Calculated properties

Q: What does r²SCAN give for wurtzite CdSe, space group P6₃mc (No. 186), doped with Cl at 2.78% of the Se sites (4.9×10^20 cm^-3) (periodic array of neutral dopants, at the undoped r2SCAN+rVV10 lattice, no spin-orbit coupling) (remark: not checked against measurements)?
A: The E$_F$ relative to the CB edge is 1.071 eV.

Task: estimate the HSE06 on r2SCAN geometries result for cubic SrTiO3 (Pm-3m) with Cl on 2.08% of the O sites (1.0×10²¹ cm⁻³) (periodic array of neutral dopants, at the undoped r2SCAN lattice, no spin-orbit coupling) (remark: not checked against measurements; forms that distort the whole host were lower).
Answer: E$_F$ − E$_{CBM}$ of the pure host at equal electron concentration with a homogeneous compensating background charge 0.178 eV

Task: estimate the r²SCAN result for α-phase Ga$_2$O$_3$ (space group R-3c) with 3.12% of the Ga atoms replaced by Nb (1.3×10²¹ cm⁻³) (periodic array of neutral dopants, at the undoped r2SCAN lattice, no spin-orbit coupling) (remark: not checked against measurements; the band is ill-defined, so it's taken as rigid; dopant states pin the Fermi level, so the carrier count is an estimate).
Answer: E$_F$ relative to the CB edge 0.384 eV

Task: estimate the r²SCAN result for Hf-doped InAs (F-43m, 5.6×10²⁰ cm⁻³, 3.12% of In sites substituted) (periodic array of neutral dopants, at the undoped r2SCAN+rVV10 lattice, no spin-orbit coupling) (remark: not checked against measurements; dopant states pin the Fermi level, so the carrier count is an estimate).
Answer: penetration of the Fermi level into the rigid conduction band of the undoped host filled with as many electrons 1.231 eV and rigid-band density of states at the Fermi level of the undoped host at the same electron concentration 2.2e+21 per eV per cm³

Q: What does TASK on r2SCAN geometries give for ZnTe (F-43m) with Cl on 1.56% of the Te sites (2.8×10²⁰ cm⁻³) (periodic array of neutral dopants, at the undoped r2SCAN+rVV10 lattice, no spin-orbit coupling) (remark: not checked against measurements)?
A: The penetration of the Fermi level into the rigid conduction band of the undoped host filled with as many electrons is 0.389 eV and the rigid-band density of states at the Fermi level of the undoped host at the same electron concentration is 2.8e+21 per eV per cm³.

Task: estimate the LAK on r2SCAN geometries result for H-doped In$_2$O$_3$ (Ia-3, 4.8×10²⁰ cm⁻³, 1.04% of O sites substituted) (periodic array of neutral dopants, at the undoped r2SCAN lattice, no spin-orbit coupling) (remark: not checked against measurements).
Answer: penetration of the Fermi level into the rigid conduction band of the undoped host filled with as many electrons 0.813 eV and rigid-band density of states at the Fermi level of the undoped host at the same electron concentration 1.1e+21 per eV per cm³

Task: estimate the TASK on r2SCAN geometries result for P63mc AlN containing 1.3×10²¹ cm⁻³ of O_N substitutional defects (2.78% of N sites) (periodic array of neutral dopants, at the undoped r2SCAN lattice, no spin-orbit coupling) (remark: not checked against measurements; the sampled k-points may miss some valleys).
Answer: E$_F$ − E$_{CBM}$ of the pure host at equal electron concentration with a homogeneous compensating background charge 0.826 eV

Q: What does LAK on r2SCAN geometries give for Sn-doped InSb (F-43m, 2.3×10²⁰ cm⁻³, 1.56% of In sites substituted) (periodic array of neutral dopants, at the undoped r2SCAN+rVV10 lattice, no spin-orbit coupling) (remark: not checked against measurements)?
A: The penetration of the Fermi level into the rigid conduction band of the undoped host filled with as many electrons is 0.763 eV and the rigid-band density of states at the Fermi level of the undoped host at the same electron concentration is 1.9e+21 per eV per cm³.

Task: estimate the TASK on r2SCAN geometries result for InGaZnO$_4$ (space group R3m) doped with 1.4×10²¹ cm⁻³ Te on 11.1% of the In sites (crystal with Ga and Zn in separate layers, periodic array of neutral dopants, at the undoped r2SCAN lattice, site symmetry m, no spin-orbit coupling) (remark: not checked against measurements; another form is close in energy, and other methods may prefer it).
Answer: E$_F$ relative to the CB edge 1.023 eV

Task: estimate the HSE06 on r2SCAN geometries result for cubic ZnS (F-43m) doped with Cl on 3.12% of the S sites (8.0×10²⁰ cm⁻³) (periodic array of neutral dopants, at the undoped r2SCAN lattice, no spin-orbit coupling) (remark: not checked against measurements; the sampled k-points may miss some valleys).
Answer: E$_F$ − E$_{CBM}$ of the pure host at equal electron concentration with a homogeneous compensating background charge 1.058 eV

Task: estimate the LAK on r2SCAN geometries result for oxygen-doped cubic BN (space group F-43m), 3.12% N-site substitution, 2.7×10²¹ cm⁻³ (periodic array of neutral dopants, at the undoped r2SCAN lattice, no spin-orbit coupling) (remark: not checked against measurements).
Answer: penetration of the Fermi level into the rigid conduction band of the undoped host filled with as many electrons 0.721 eV and rigid-band density of states at the Fermi level of the undoped host at the same electron concentration 6e+21 per eV per cm³

Q: What does HSE06 on r2SCAN geometries give for GaAlAs$_2$:Si (P-4m2, [Si] = 6.8×10²⁰ cm⁻³, 6.25% of Al sites) (ordered alloy, periodic array of neutral dopants, at the undoped r2SCAN lattice, no spin-orbit coupling) (remark: not checked against measurements; the sampled k-points may miss some valleys)?
A: The E$_F$ relative to the CB edge is 0.388 eV.

Q: What does r²SCAN give for cubic ZnS (F-43m) with Br on 6.25% of the S sites (1.6×10²¹ cm⁻³) (periodic array of neutral dopants, at the undoped r2SCAN lattice, no spin-orbit coupling) (remark: not checked against measurements)?
A: The penetration of the Fermi level into the rigid conduction band of the undoped host filled with as many electrons is 1.178 eV and the rigid-band density of states at the Fermi level of the undoped host at the same electron concentration is 8.2e+21 per eV per cm³.

Q: What does r²SCAN give for Si$_3$Ge:As (P-4m2, [As] = 1.9×10²⁰ cm⁻³, 0.521% of Si sites) (ordered alloy, periodic array of neutral dopants, site beside 2 Si and 2 Ge, at the undoped r2SCAN lattice, site symmetry mm2, no spin-orbit coupling) (remark: not checked against measurements; another form is close in energy, and other methods may prefer it; the sampled k-points may miss some valleys)?
A: The E$_F$ relative to the CB edge is 0.220 eV.

Q: What does TASK on r2SCAN geometries give for GaSb (F-43m) with Si on 6.25% of the Ga sites (1.1×10²¹ cm⁻³) (periodic array of neutral dopants, at the undoped r2SCAN+rVV10 lattice, no spin-orbit coupling) (remark: not checked against measurements; the sampled k-points may miss some valleys)?
A: The E$_F$ relative to the CB edge is 0.701 eV.

Q: What does LAK on r2SCAN geometries give for diamond:Sb (Fd-3m host, 3.12% Sb occupancy of the C sites, 5.5×10²¹ dopants per cm³) (periodic array of neutral dopants, at the undoped r2SCAN lattice, no spin-orbit coupling) (remark: not checked against measurements)?
A: The E$_F$ − E$_{CBM}$ of the pure host at equal electron concentration with a homogeneous compensating background charge is 0.633 eV.